## alpha-Al2O3 (space group R-3c), Re on Al's site, net spin 2 μB at charge +2 and 3 μB at charge +1
r2SCAN results
remark: such values missed their lab check
reorganization energy in charge state +2, from the optimized geometry of charge state +1: 1.02 eV
mean number of phonons emitted (Huang–Rhys factor) on relaxing in charge state +2 from the charge +1 geometry: 12
effective phonon energy ħΩ in charge state +2, along the +2/+1 configuration coordinate: 75 meV
reorganization energy in charge state +1, from the optimized geometry of charge state +2: 1.07 eV
mean number of phonons emitted (Huang–Rhys factor) on relaxing in charge state +1 from the charge +2 geometry: 12
effective phonon energy ħΩ in charge state +1, along the +2/+1 configuration coordinate: 76 meV

## zinc-blende ZnSe (space group No. 216), Va_{Zn}, net magnetization 0 μB (q = 0), 1 μB (q = -1), metastable geometry for q = -1
HISS results
remark: from an extrapolated curve; such values missed their lab check
reorganization energy in charge state 0, from the optimized geometry of charge state -1: 1.41 eV

## w-aluminum nitride, Va_{N}-Zn_{Al} associate, total magnetic moment 0 μB for q = 0 and 1 μB for q = -1
DD-r²SCAN results
remark: such values missed their lab check
reorganization energy in charge state 0, from the optimized geometry of charge state -1: 0.93 eV
mean number of phonons emitted (Huang–Rhys factor) on relaxing in charge state 0 from the charge -1 geometry: 19
effective phonon energy ħΩ in charge state 0, along the 0/-1 configuration coordinate: 41 meV
reorganization energy in charge state -1, from the optimized geometry of charge state 0: 0.90 eV
mean number of phonons emitted (Huang–Rhys factor) on relaxing in charge state -1 from the charge 0 geometry: 18
effective phonon energy ħΩ in charge state -1, along the 0/-1 configuration coordinate: 42 meV

## diamond-cubic Ge (space group Fd-3m), Bi on Ge's site next to S on Ge's site, net spin 0 μB at charge +1 and 1 μB at charge 0
HISS results
remark: it has rearranged away from the named sites; one charge is never the lowest (negative U); such values missed their lab check
reorganization energy in charge state +1, from the optimized geometry of charge state 0: 0.39 eV
mean number of phonons emitted (Huang–Rhys factor) on relaxing in charge state +1 from the charge 0 geometry: 24
effective phonon energy ħΩ in charge state +1, along the +1/0 configuration coordinate: 16 meV
effective phonon energy ħΩ in charge state 0, along the +1/0 configuration coordinate: 11 meV
0 K emission peak width (FWHM) for capture of a VBM hole by the 0 charge state: 0.18 eV

## 4H-silicon carbide, Cᵢ-P_{C} associate, quasi-cubic (k) C site, total magnetic moment 0 μB for q = +3 and 1 μB for q = +2, metastable configuration for q = +3
HISS results
remark: it has rearranged away from the named sites; the pair isn't bound at some charges; such values missed their lab check
reorganization energy in charge state +3, from the optimized geometry of charge state +2: 0.93 eV
reorganization energy in charge state +2, from the optimized geometry of charge state +3: 0.87 eV

## hexagonal La2O3 (space group P-3m1), vanadium (V, which isn't a vacancy) on La's site, net spin 1 μB at charge +3 and 0 μB at charge +2
HISS results
remark: such values missed their lab check
reorganization energy in charge state +3, from the optimized geometry of charge state +2: 1.16 eV
mean number of phonons emitted (Huang–Rhys factor) on relaxing in charge state +3 from the charge +2 geometry: 42
effective phonon energy ħΩ in charge state +3, along the +3/+2 configuration coordinate: 23 meV
reorganization energy in charge state +2, from the optimized geometry of charge state +3: 1.25 eV
mean number of phonons emitted (Huang–Rhys factor) on relaxing in charge state +2 from the charge +3 geometry: 41
effective phonon energy ħΩ in charge state +2, along the +3/+2 configuration coordinate: 26 meV

## wurtzite gallium(III) nitride, Va_{Ga}-Be_{Ga} associate, total magnetic moment 2 μB for q = -2 and 1 μB for q = -3
r2SCAN results
remark: the pair isn't bound at some charges; such values missed their lab check
reorganization energy in charge state -2, from the optimized geometry of charge state -3: 0.35 eV
mean number of phonons emitted (Huang–Rhys factor) on relaxing in charge state -2 from the charge -3 geometry: 7.7
effective phonon energy ħΩ in charge state -2, along the -2/-3 configuration coordinate: 33 meV
reorganization energy in charge state -3, from the optimized geometry of charge state -2: 0.47 eV
mean number of phonons emitted (Huang–Rhys factor) on relaxing in charge state -3 from the charge -2 geometry: 9.9
effective phonon energy ħΩ in charge state -3, along the -2/-3 configuration coordinate: 39 meV

## alpha-quartz SiO2 (space group P3221), Zr on Si's site next to interstitial Li, net spin 0 μB at charge +1 and 1 μB at charge 0
r2SCAN results
remark: from an extrapolated curve; such values missed their lab check
reorganization energy in charge state 0, from the optimized geometry of charge state +1: 1.17 eV
mean number of phonons emitted (Huang–Rhys factor) on relaxing in charge state 0 from the charge +1 geometry: 32

## c-silicon, Tc_{Si}, total magnetic moment 1 μB for q = 0 and 0 μB for q = -1
HISS results
remark: such values missed their lab check
reorganization energy in charge state 0, from the optimized geometry of charge state -1: 0.07 eV
mean number of phonons emitted (Huang–Rhys factor) on relaxing in charge state 0 from the charge -1 geometry: 1.9
effective phonon energy ħΩ in charge state 0, along the 0/-1 configuration coordinate: 38 meV
reorganization energy in charge state -1, from the optimized geometry of charge state 0: 0.07 eV
mean number of phonons emitted (Huang–Rhys factor) on relaxing in charge state -1 from the charge 0 geometry: 1.8
effective phonon energy ħΩ in charge state -1, along the 0/-1 configuration coordinate: 39 meV

## cubic yttria, Ti_{Y}, at the Y site with 6 O neighbors (average distance 2.28 Å), spin moment 1 μB in the 0 charge state and 2 μB in the -1 charge state
DD-r²SCAN results
remark: such values missed their lab check
reorganization energy in charge state 0, from the optimized geometry of charge state -1: 1.38 eV
mean number of phonons emitted (Huang–Rhys factor) on relaxing in charge state 0 from the charge -1 geometry: 23
effective phonon energy ħΩ in charge state 0, along the 0/-1 configuration coordinate: 57 meV
reorganization energy in charge state -1, from the optimized geometry of charge state 0: 1.27 eV
mean number of phonons emitted (Huang–Rhys factor) on relaxing in charge state -1 from the charge 0 geometry: 24
effective phonon energy ħΩ in charge state -1, along the 0/-1 configuration coordinate: 49 meV

## zinc-blende boron nitride, Mn_{B}, net magnetization 3 μB (q = +1), 4 μB (q = 0), metastable geometry for q = +1
HSE06 results
remark: such values missed their lab check
reorganization energy in charge state +1, from the optimized geometry of charge state 0: 0.56 eV
mean number of phonons emitted (Huang–Rhys factor) on relaxing in charge state +1 from the charge 0 geometry: 7.4
effective phonon energy ħΩ in charge state +1, along the +1/0 configuration coordinate: 63 meV
reorganization energy in charge state 0, from the optimized geometry of charge state +1: 0.59 eV
mean number of phonons emitted (Huang–Rhys factor) on relaxing in charge state 0 from the charge +1 geometry: 7.5
effective phonon energy ħΩ in charge state 0, along the +1/0 configuration coordinate: 67 meV

## Si2N2O (space group Cmc21), F on O's site, net spin 1 μB at charge 0 and 0 μB at charge -1, in a metastable form at charge -1
HISS results
remark: one charge is never the lowest (negative U); such values missed their lab check
reorganization energy in charge state 0, from the optimized geometry of charge state -1: 1.50 eV
mean number of phonons emitted (Huang–Rhys factor) on relaxing in charge state 0 from the charge -1 geometry: 34
effective phonon energy ħΩ in charge state 0, along the 0/-1 configuration coordinate: 40 meV
reorganization energy in charge state -1, from the optimized geometry of charge state 0: 1.52 eV
mean number of phonons emitted (Huang–Rhys factor) on relaxing in charge state -1 from the charge 0 geometry: 33
effective phonon energy ħΩ in charge state -1, along the 0/-1 configuration coordinate: 41 meV